Relaxed structures from a DFT study of interstitial H near the interface of SiO2 on the polar faces of 4H-SiC (model 3)

They can include metastable forms and reference structures, such as a clean host or a free molecule. Learned potentials proposed many of the starting structures, and made any amorphous part.

A periodic cell (C182H17O124Si238, charge +1), relaxed in HSE06:
561
Lattice="10.6704 11.089 0 -11.524 11.089 0 -0.2774 0.1456 26.3739" pbc="T T T"
Si 9.364 12.301 0.306
C -0.95 3.035 0.516
C 4.11 4.486 0.615
C 3.267 7.468 0.588
C -11.458 11.113 0.638
C 7.561 11.871 0.613
C 6.709 14.846 0.646
C 3.697 15.59 0.597
C 2.848 18.588 0.59
C 1.972 2.175 0.739
C 1.145 5.21 0.749
C 5.505 9.644 0.673
C -5.592 9.661 0.681
C -0.39 11.145 0.748
C -3.488 11.889 0.663
C -6.496 12.615 0.718
C 4.605 12.615 0.708
C 1.531 13.273 0.749
C -1.393 14.109 0.733
C -4.398 14.859 0.691
C 0.729 16.314 0.747
C -1.799 5.95 0.796
C -4.782 6.715 0.753
C 6.304 6.708 0.77
C 0.329 8.167 0.795
C -2.583 8.975 0.82
C 8.508 8.981 0.818
C 2.408 10.409 0.83
C -2.228 17.065 0.787
C -0.091 19.265 0.8
C -8.677 10.41 0.851
Si 3.283 13.847 1.239
Si 0.723 3.475 1.307
Si -2.25 4.217 1.292
Si 2.858 5.73 1.276
Si 5 7.932 1.307
Si -6.082 7.951 1.297
Si -6.902 10.89 1.31
Si 4.178 10.884 1.288
Si -1.751 12.359 1.278
Si -4.785 13.119 1.319
Si 6.307 13.132 1.321
Si -7.802 13.839 1.258
Si 0.301 14.59 1.343
Si -2.678 15.336 1.325
Si -5.685 16.069 1.316
Si 5.42 16.076 1.292
Si 2.44 16.837 1.265
Si -0.108 6.451 1.376
Si -3.065 7.201 1.351
Si 2.025 8.654 1.372
Si -0.868 9.447 1.412
Si -3.918 10.19 1.361
Si 7.173 10.175 1.373
Si -0.531 17.545 1.374
Si -3.502 18.289 1.354
Si 1.604 19.746 1.391
Si -1.301 20.53 1.404
Si -9.917 11.649 1.609
Si 1.196 11.634 1.623
H -1.348 1.297 2.32
C 0.735 3.482 3.206
C -2.238 4.217 3.192
C 2.88 5.727 3.18
C -3.08 7.213 3.23
C -6.086 7.944 3.193
C 5.004 7.941 3.199
C -3.929 10.165 3.234
C 7.166 10.168 3.238
C -6.927 10.888 3.211
C 4.168 10.887 3.197
C -1.794 12.367 3.199
C -4.796 13.111 3.204
C 6.304 13.112 3.201
C -7.804 13.847 3.173
C 3.294 13.853 3.162
C 0.32 14.59 3.232
C -2.67 15.33 3.216
C -5.671 16.069 3.201
C 5.436 16.067 3.181
C 2.46 16.822 3.174
C -3.509 18.307 3.233
C -0.099 6.454 3.253
C 2.039 8.664 3.258
C -0.918 9.426 3.285
C -0.524 17.55 3.252
C 1.612 19.757 3.268
C -1.349 20.527 3.277
C -9.922 11.63 3.399
C 1.187 11.633 3.411
C 9.296 12.375 3.404
Si 2.453 3.999 3.824
Si -3.518 5.473 3.825
Si 4.579 6.214 3.836
Si -4.372 8.434 3.845
Si 6.717 8.43 3.85
Si -3.083 13.6 3.838
Si -6.087 14.343 3.826
Si 5.004 14.348 3.818
Si 2.031 15.094 3.828
Si -3.951 16.563 3.841
Si 4.16 17.307 3.825
Si -0.534 4.73 3.854
Si 1.608 6.944 3.873
Si -1.371 7.696 3.88
Si -7.352 9.167 3.867
Si 3.738 9.169 3.864
Si 0.768 9.886 3.946
Si 8.87 10.63 3.918
Si -2.216 10.654 3.872
Si -5.218 11.387 3.852
Si 5.869 11.388 3.853
Si -8.181 12.134 3.887
Si 2.915 12.139 3.886
Si -0.116 12.884 3.907
Si 7.99 13.619 3.889
Si -0.96 15.826 3.863
Si 1.185 18.032 3.874
Si -1.798 18.785 3.879
Si 0.334 1.8 3.957
Si 0.34 20.974 3.951
C 2.457 4 5.726
C -0.526 4.734 5.748
C -3.516 5.472 5.722
C 4.585 6.217 5.728
C -4.374 8.428 5.736
C 6.719 8.429 5.739
C -5.221 11.383 5.74
C 5.875 11.384 5.742
C -3.086 13.602 5.732
C -6.083 14.344 5.719
C 5.015 14.345 5.714
C 2.036 15.091 5.728
C -3.947 16.565 5.732
C 4.163 17.305 5.72
C 0.332 1.79 5.816
C 1.611 6.952 5.761
C -1.376 7.695 5.766
C -7.356 9.172 5.756
C 3.739 9.174 5.754
C 0.762 9.901 5.816
C -2.227 10.648 5.761
C 8.866 10.637 5.791
C -8.198 12.131 5.769
C 2.904 12.135 5.769
C -0.105 12.878 5.783
C 8 13.609 5.766
C -0.951 15.83 5.752
C 1.186 18.04 5.761
C -1.803 18.787 5.766
C 0.333 20.992 5.82
Si -4.799 13.111 6.349
Si -5.659 16.073 6.349
Si 5.442 16.073 6.344
Si 0.761 3.518 6.398
Si -2.233 4.249 6.368
Si 2.886 5.721 6.374
Si -0.095 6.464 6.386
Si -3.088 7.2 6.362
Si -6.08 7.935 6.368
Si 5.012 7.936 6.372
Si 2.041 8.67 6.411
Si -0.952 9.415 6.41
Si -3.938 10.148 6.369
Si 7.151 10.145 6.384
Si -6.923 10.892 6.382
Si 4.171 10.894 6.385
Si -9.907 11.639 6.421
Si 1.185 11.642 6.404
Si -1.809 12.374 6.381
Si 9.286 12.373 6.399
Si 6.29 13.112 6.363
Si -7.784 13.862 6.366
Si 3.314 13.864 6.367
Si 0.332 14.603 6.383
Si -2.659 15.332 6.356
Si 2.464 16.81 6.373
Si -0.52 17.553 6.388
Si -3.516 18.29 6.366
Si 1.616 19.757 6.412
Si -1.378 20.499 6.426
C -2.223 4.251 8.241
C -3.081 7.202 8.243
C -4.801 13.107 8.227
C 6.291 13.106 8.237
C -7.791 13.861 8.244
C 3.308 13.861 8.246
C -2.65 15.337 8.233
C -5.66 16.074 8.231
C 5.439 16.073 8.227
C -3.508 18.293 8.246
C 0.764 3.516 8.279
C 2.884 5.723 8.261
C -0.088 6.475 8.273
C -6.085 7.932 8.253
C 5.011 7.933 8.257
C 2.037 8.675 8.296
C -0.95 9.419 8.297
C -3.938 10.139 8.252
C 7.155 10.138 8.263
C -6.933 10.891 8.26
C 4.164 10.891 8.263
C -9.915 11.641 8.305
C 1.181 11.643 8.294
C -1.805 12.369 8.253
C 9.291 12.368 8.265
C 0.337 14.603 8.269
C 2.459 16.813 8.26
C -0.514 17.565 8.274
C 1.611 19.763 8.296
C -1.376 20.506 8.308
Si -3.94 3.753 8.834
Si -4.366 14.842 8.83
Si 2.044 2.283 8.921
Si -0.948 3.004 8.878
Si 4.154 4.488 8.884
Si 1.183 5.242 8.914
Si -1.795 5.982 8.88
Si -4.786 6.712 8.861
Si 6.31 6.712 8.864
Si 3.308 7.437 8.92
Si 0.332 8.196 8.943
Si -2.651 8.914 8.915
Si -5.649 9.656 8.879
Si 5.444 9.656 8.887
Si -8.635 10.399 8.919
Si 2.459 10.402 8.917
Si -0.533 11.147 8.927
Si 10.565 11.145 8.937
Si -3.513 11.87 8.857
Si 7.581 11.87 8.867
Si -6.519 12.625 8.867
Si 4.575 12.624 8.874
Si 1.616 13.372 8.916
Si -1.375 14.092 8.87
Si 3.728 15.577 8.883
Si 0.757 16.328 8.909
Si -2.222 17.068 8.877
Si 2.883 18.526 8.919
Si -0.093 19.283 8.948
Si -3.079 20.003 8.924
C -3.934 3.754 10.693
C -4.777 6.715 10.735
C -3.519 11.858 10.725
C 7.577 11.857 10.734
C -6.53 12.624 10.747
C -1.373 14.082 10.745
C -4.36 14.844 10.689
C -5.204 17.805 10.738
C -0.113 0.066 10.841
C -0.947 2.992 10.752
C 4.145 4.489 10.773
C 1.177 5.244 10.808
C -1.776 5.985 10.76
C 3.3 7.433 10.827
C -2.639 8.904 10.825
C -5.653 9.649 10.76
C 5.443 9.65 10.768
C -8.641 10.405 10.808
C 2.458 10.407 10.809
C -0.539 11.155 10.835
C 4.567 12.624 10.753
C -9.477 13.379 10.824
C 1.62 13.379 10.821
C 3.72 15.579 10.773
C 0.751 16.332 10.805
C -2.203 17.073 10.758
C 2.874 18.522 10.825
C -3.067 19.993 10.832
C 0.339 8.212 10.86
C -0.088 19.299 10.863
Si -2.215 4.249 11.303
Si -5.222 4.987 11.296
Si -4.801 13.11 11.27
Si 6.295 13.111 11.278
Si -2.641 15.336 11.3
Si -5.649 16.075 11.295
Si 0.74 3.519 11.407
Si -3.072 7.159 11.428
Si -6.072 7.919 11.381
Si 5.025 7.918 11.385
Si -3.941 10.138 11.376
Si 7.155 10.138 11.386
Si -6.924 10.892 11.383
Si 4.174 10.893 11.392
Si -9.916 11.65 11.435
Si 1.181 11.651 11.433
Si -1.857 12.383 11.419
Si 9.24 12.383 11.427
Si 0.313 14.607 11.404
Si -3.499 18.246 11.431
Si 2.873 5.704 11.471
Si -0.085 6.481 11.459
Si -9.045 8.697 11.49
Si 2.052 8.699 11.489
Si -0.947 9.44 11.509
Si -7.761 13.869 11.464
Si 3.335 13.87 11.465
Si 2.446 16.793 11.469
Si -0.511 17.568 11.459
Si -1.373 20.527 11.514
C -2.187 4.261 13.122
C -5.24 4.993 13.108
C -4.807 13.089 13.077
C 6.29 13.09 13.085
C -2.613 15.349 13.12
C -5.667 16.081 13.107
C -3.955 10.113 13.247
C 0.711 3.526 13.284
C -6.067 7.885 13.251
C 5.031 7.884 13.256
C 7.143 10.113 13.259
C -6.906 10.887 13.264
C 4.197 10.889 13.276
C -9.916 11.685 13.315
C 1.182 11.686 13.314
C -1.913 12.397 13.342
C 9.184 12.396 13.35
C 0.283 14.615 13.282
C 2.865 5.682 13.426
C -0.06 6.496 13.376
C -3.068 7.11 13.35
C -9.013 8.728 13.422
C 2.085 8.73 13.423
C -7.726 13.877 13.44
C 3.371 13.878 13.442
C 2.438 16.771 13.426
C -0.487 17.582 13.376
C -3.494 18.197 13.352
C -0.941 9.468 13.467
C -1.366 20.554 13.47
Si 0.24 1.804 13.833
Si -2.814 2.663 13.847
Si 4.633 6.142 13.85
Si -4.354 8.355 13.827
Si 6.744 8.353 13.832
Si -5.198 11.425 13.755
Si 5.905 11.43 13.775
Si -0.188 12.893 13.83
Si -3.241 13.749 13.841
Si 4.207 17.233 13.849
Si -0.582 4.769 13.879
Si -3.559 5.271 13.864
Si -8.161 12.118 13.908
Si 2.936 12.12 13.911
Si -5.872 14.394 13.871
Si 5.224 14.398 13.875
Si -1.01 15.857 13.882
Si -3.987 16.357 13.863
Si 2.391 3.92 14.03
Si 1.652 7.004 14.029
Si -1.382 7.691 14.003
Si -7.237 9.165 13.952
Si 3.861 9.166 13.957
Si -2.319 10.668 13.985
Si 8.782 10.665 13.992
Si 1.963 15.01 14.029
Si 1.225 18.092 14.029
Si -1.808 18.777 14.004
Si -10.288 10.001 14.059
Si 0.809 10.002 14.058
C -3.933 3.739 15.087
C -4.36 14.823 15.083
O 0.092 1.879 15.444
O -5.08 11.642 15.368
O 6.052 11.662 15.391
O -0.339 12.969 15.441
O -0.887 4.842 15.509
O -6.244 5.938 15.459
O 4.849 5.935 15.46
H -1.403 7.661 15.484
O 6.715 8.246 15.455
O -4.384 8.251 15.45
O -8.101 11.937 15.53
O 2.996 11.938 15.533
O -1.316 15.932 15.514
H -1.828 18.748 15.486
O -6.86 9.139 15.581
O 4.24 9.14 15.586
O -2.642 10.687 15.617
O 8.471 10.673 15.627
O 2.052 3.644 15.661
O 1.77 7.207 15.666
O -10.084 10.256 15.703
O 1.013 10.256 15.702
O 1.622 14.733 15.659
O 1.342 18.293 15.666
H -3.931 3.736 16.171
H -4.357 14.815 16.167
Si -3.993 11.102 16.431
Si 1.017 2.66 16.506
Si -5.538 8.739 16.474
Si 5.561 8.734 16.477
Si 7.128 11.092 16.453
Si 0.585 13.748 16.504
Si -9.128 11.268 16.582
Si 1.966 11.269 16.583
Si -0.581 4.895 17.093
Si 4.708 6.039 17.054
Si -1.007 15.982 17.099
Si 4.285 17.134 17.053
Si 1.861 6.771 17.222
Si 1.437 17.856 17.22
O -4.792 9.946 17.258
O 6.307 9.939 17.264
O -9.818 12.548 17.322
O 1.274 12.549 17.32
O -3.641 12.296 17.439
O 0.01 3.444 17.5
O 0.586 5.889 17.495
O 3.175 5.89 17.481
O -5.87 7.525 17.486
O 5.226 7.518 17.488
O 7.524 12.243 17.502
O -0.418 14.53 17.501
O 0.164 16.973 17.497
O 2.752 16.977 17.477
O -8.382 10.541 17.803
O 2.708 10.548 17.81
O -6.031 15.926 17.77
O 5.073 15.937 17.776
O -1.77 5.498 18.02
O -2.186 16.578 18.042
O 1.823 7.862 18.416
O 1.402 18.945 18.415
Si -3.935 12.744 18.938
Si 7.184 12.741 18.975
O 6.598 14.242 18.982
O -4.487 14.26 19.006
Si -5.8 15.186 19.184
Si 5.296 15.18 19.18
Si -1.473 6.291 19.428
O -0.596 7.669 19.411
Si -8.509 10.533 19.413
Si 2.558 10.551 19.42
Si -1.908 17.38 19.449
O -1.008 18.745 19.429
O -7.057 14.27 19.633
O 4.04 14.259 19.62
Si 0.902 8.233 19.708
O -5.017 11.773 19.666
O 6.122 11.761 19.718
O -2.535 12.636 19.743
Si 0.491 19.314 19.714
O -9.932 9.835 19.833
O 1.141 9.842 19.829
O -7.259 9.615 19.905
O 3.809 9.646 19.932
O 8.552 12.719 19.854
O -2.922 6.693 19.997
O -3.365 17.827 19.963
O -8.452 12.026 20.057
O 2.61 12.047 20.058
O -5.102 5.207 20.312
O -5.538 16.325 20.295
O -0.675 5.212 20.356
O -1.165 16.312 20.426
O -5.223 7.856 20.529
O 5.853 7.89 20.484
Si -4.765 17.668 20.737
Si -4.322 6.54 20.774
Si -7.678 13.27 20.754
Si 3.4 13.281 20.751
Si -6.318 8.939 21.031
Si 4.752 8.94 21.033
O 1.347 7.639 21.163
O 0.934 18.727 21.17
Si -5.249 11.696 21.278
Si 5.828 11.688 21.316
Si -2.453 12.706 21.346
Si 8.549 12.894 21.449
O -5.51 10.166 21.732
O -6.498 12.637 21.667
O 4.572 12.63 21.667
O -8.619 14.128 21.747
O 2.488 14.167 21.741
O -1.816 3.329 21.835
Si -0.758 4.556 21.822
O 5.562 10.157 21.762
O -2.009 14.176 21.773
Si -1.183 15.546 21.843
O -3.918 12.323 21.95
O 3.801 8.112 22.035
O -7.288 8.158 22.049
O -1.422 11.637 21.967
O 7.136 12.34 22.042
O 2.744 5.684 22.081
O 2.376 16.816 22.106
O -1.011 0.905 22.2
O -3.976 6.33 22.349
Si 2.45 7.266 22.285
O -4.425 17.493 22.312
Si 2.044 18.391 22.299
O 0.658 4.101 22.43
O 0.273 15.279 22.457
Si 2.265 4.235 22.612
Si 1.874 15.369 22.62
O -1.398 5.661 22.796
O -1.979 16.468 22.882
O -2.252 9.528 23.28
Si -2.838 5.968 23.421
O 8.624 9.872 23.352
Si -1.583 10.997 23.431
Si -3.323 17.121 23.415
Si 9.505 11.198 23.567
O 2.017 7.561 23.859
O 1.592 18.723 23.861
O -11.196 11.044 24.125
O -0.121 11.063 24.113
O -2.784 18.473 24.115
O 2.676 4.171 24.197
O 2.298 15.288 24.2
O -3.246 4.781 24.421
O -2.569 7.212 24.39
Si -3.03 8.728 24.447
Si 8.052 8.779 24.413
O -2.54 11.818 24.426
O -4.636 8.747 24.508
O 6.462 8.572 24.553
O 5.927 11.024 24.582
O 6.583 13.481 24.602
O -6.292 15.091 24.648
O 4.871 15.306 24.589
O -3.953 16.222 24.579
O -7.128 9.138 24.689
O 3.959 9.05 24.687
O -5.215 11.223 24.704
O -4.204 13.622 24.665
O 4.076 6.349 24.763
O 8.678 12.046 24.802
O 3.639 17.524 24.767
Si 3.895 4.768 25.112
Si 3.162 7.673 25.05
Si -7.928 7.766 25.052
Si 3.487 15.943 25.104
Si 5.368 9.609 25.2
Si -5.726 9.752 25.195
Si -3.93 12.126 25.18
Si 6.98 12.07 25.18
Si -4.783 15.001 25.217
Si 6.326 14.966 25.161
Si -10.553 11.431 25.542
Si 0.396 11.493 25.568
O 1.44 1.926 25.707
O 0.94 13.062 25.725
O -2.514 9.389 25.816
O 8.536 9.415 25.807
O -9.248 10.493 25.785
O 1.745 10.561 25.797
H -1.116 3.583 25.871
H 0.823 5.369 26.024
H -5.04 6.874 26.032
H -6.77 12.741 25.995
H 4.319 12.751 25.983
H -1.636 14.278 26.01
H 0.394 16.45 26.024
H -2.043 6.135 26.082
H 6.047 6.841 26.051
H 0.05 8.325 26.072
H -2.471 17.225 26.071
H -0.365 19.416 26.078
